| Formula | System | Theory | Remark | E_seg at the most favorable segregation site, relative to a substitutional site in bulk Ru (negative if bound) [eV] |
|---|---|---|---|---|
| Nb at the (10-11)[1-210] symmetric tilt grain boundary in hcp Ru | one solute atom per 0.66 nm² | DFT-PBEsol | the same calculation in r2SCAN missed its lab check | -0.42 |